the gas-phase addition WOCl4 + HCOOH → W(HCOO)(OH)Cl4 / ωB97X-D3(BJ) / Hirshfeld charge q_W in reactant 1 0.69 e / R_H–O (reacting bond in reactant 2) 0.97 angstrom / Mayer bond order of the reacting H-O bond in the second reactant 0.95